Calculated properties

Within r2SCAN on r2SCAN+rVV10 geometries, a free-standing (111) film of 5 cation layers cut from monoclinic (P21/c) Hf0.5Zr0.5O2 (Hf and Zr in alternate planes, with 1 HF taken up on each face per 49 Å² cell) (remark: not checked against measurements; sensitive to the arrangement of H) is found to have an absolute vacuum-level difference between the two surfaces of 0.02 eV.
a free-standing (110) film of 8 cation layers cut from polar orthorhombic (Pca21) HfO2 (polar axis c, with 5 H2O taken up on each face per 36 Å² cell) was studied in LDA on r2SCAN+rVV10 geometries (remark: not checked against measurements; some molecules are loosely bound and turn easily; sensitive to the arrangement of H), where its absolute vacuum-level difference between the two surfaces equals 0.22 eV.
Within LDA on r2SCAN+rVV10 geometries, a polar o-phase (Pca21) ZrO₂ (110) film with 8 layers of metal ions and vacuum on both sides (polar along c, each face carrying 1 HF per 37 Å² surface cell) (remark: not checked against measurements; sensitive to the arrangement of H) is found to have an absolute vacuum-level difference between the two surfaces of 0.00 eV.
Within r2SCAN on r2SCAN+rVV10 geometries, a freestanding Al₂O₃ thin film with (100) surfaces and 6 cation layers derived from the bulk θ structure (C2/m) (indices based on a 11.8 × 2.9 × 5.6 Å unit cell, 2×1 supercell, coverage of 1 H₂O per 33 Å² on each side) (remark: not checked against measurements; sensitive to the arrangement of H) is found to have an absolute vacuum-level difference between the two surfaces of 0.01 eV.
Within PBEsol on r2SCAN+rVV10 geometries, anatase TiO₂ (112) (bulk I41/amd, free-standing slab, 6 cation layers) (3 H₂O adsorbed on each surface per 29 Å² cell) (remark: not checked against measurements; some molecules are loosely bound and turn easily; sensitive to the arrangement of H) is found to have an absolute vacuum-level difference between the two surfaces of 0.01 eV.